We ran DFT-HSE06 on YAl3N4 (P3m1) and found that its computed E_g^dir is 3.752 eV. We ran SevenNet-l3i5 (machine-learned potential) on LaVO2S (P4/mmm) and found that its C44 is 27.21 GPa and its Poisson's ratio (Voigt–Reuss–Hill average) is 0.374. When PdMnSbBi (P3m1) (-1.5% biaxial strain in the (0001) plane) is calculated with DFT-PBEsol, the a-axis length is 4.117 Å, the length of lattice vector c is 5.638 Å, the ρ_calc is 9.874 g/cm3, the average nearest-neighbor distance is 2.737 Å, the minimum first-shell distance around Pd is 2.719 Å and the distance from palladium to the furthest atom in its first coordination sphere is 2.920 Å. When tin disulfide (Fd-3m) is calculated with HSE06@PBE, the computed E_g^dir is 2.097 eV. In experiments on SnS2 (CdI2 type, P-3m1), the smallest direct gap is 2.88 eV (single crystal, forbidden direct transitions, optical absorption). When CaCr2Ga2O7 (C2/c) is calculated with PBE+U, the E_form is -2.3 eV per atom. When intermetallic MnCo4Ni3 (P-4m2) (-1% uniaxial strain along [001]) is calculated with DFT (LDA), the magnetic moment per atom is 1.3 Bohr magnetons per atom. When intermetallic EuCd2Ag3 (Cmmm) (on the lattice of EuAg3Au2) is calculated with DFT-PBEsol (remark: doubtful), the density of states within about 0.2 eV of the Fermi energy is 0.861 states/eV per atom and the spin polarization near E_F is 48.89 %. When a sheet of SnSeTe is calculated with PW91, the density of states within about 0.2 eV of the Fermi energy is 0.396 states/eV per atom. We ran DFT-PBE on BaAl2ZrO6 (P21/m) and found that its hole conductivity effective mass (directional harmonic mean) is 1.475 mₑ. We ran HSE06@PBE on In2GaP3 (indium gallium phosphide) (P3m1) (+0.5% biaxial strain in the (0001) plane) and found that its computed E_g^dir is 1.282 eV. When MnFeTi2O6 (R3) is calculated with RPBE (remark: not the ground state), the density of states within about 0.2 eV of the Fermi energy is 0.392 states/eV per atom, the spin polarization near E_F is -77.87 % and the maximum local spin moment is 4.220 μ_B. We ran PET-OMat-S+D3(BJ) (machine-learned potential) on MgI2 (R-3m) (+1.5% biaxial strain in the (0001) plane) and found that its min. optical phonon freq. at Γ (imag. as negative) is 62.79 1/cm. When CdVO3 (cadmium vanadium oxide) (P4mm) is calculated with DFT-PBE, the density of states within about 0.2 eV of the Fermi energy is 0.468 states/eV per atom and the maximum local spin moment is 0.642 μ_B. When CsSnI2Br perovskite (P4/mmm) is calculated with DFT-PBEsol, the C44 is 4.82 GPa, the Poisson's ratio (Voigt–Reuss–Hill average) is 0.305, the aggregate compressional wave velocity V_P is 2.643 km s⁻¹, the transverse sound velocity v_t of the polycrystalline aggregate is 1.401 km s⁻¹ and the θ_D from the mean sound velocity is 132.1 K. When SnCuO2 (P4mm) is calculated with r²SCAN+D3(BJ) (remark: doubtful: it relaxed to a cell whose proportions differ from the given one's by over 8%), the atomic volume is 16 Å³ per atom. We ran revPBE on ordered SnS0.5Se0.5 (Fd-3m) and found that its computed energy band gap is 0.0 eV. When intermetallic Fe3Ga (Fm-3m) (on the lattice of Fe3Si) is calculated with DFT-r2SCAN, the magnetic moment per atom is 1.7 Bohr magnetons per atom. We ran r²SCAN+D3(BJ)-ATM on Zr2Nb3N5 (zirconium niobium nitride) (R-3m) (remark: doubtful: it includes the strain energy of another functional's geometry) and found that its E_form is -1.5 eV per atom. We ran HSEsol on ordered Hf0.25Zr0.75Se2 (I-42m) and found that its computed E_g^dir is 1.391 eV. When γ-copper(I) bromide (+1% biaxial strain in the (001) plane) is calculated with rev-vdW-DF2, the computed energy band gap is 0.2 eV. In experiments on unstrained CuBr (F-43m), the band gap is 2.94 eV (298 K). We ran SevenNet-0 (machine-learned potential) on HfTaSnO6 (hafnium tantalum tin oxide) (Imm2) (remark: without LO-TO splitting) and found that its highest Γ-point phonon frequency is 592 1/cm. We ran WC on HfVS4 (hafnium vanadium sulfide) (P-6m2) (remark: doubtful: it includes the strain energy of another functional's geometry) and found that its E_form is -1.3 eV per atom. We ran DFT-PBEsol on TaVS5 (tantalum vanadium sulfide) (I4mm) and found that its atomic volume is 31 Å³ per atom. When lanthanum lutetium oxide (R-3c) is calculated with DFT-PBEsol, the ρ_calc is 8.274 g/cm3, the average nearest-neighbor distance is 2.213 Å, the a-axis length is 5.940 Å, the length of lattice vector c is 14.26 Å and the average of the 3 shortest interatomic distances from the La site is 2.308 Å.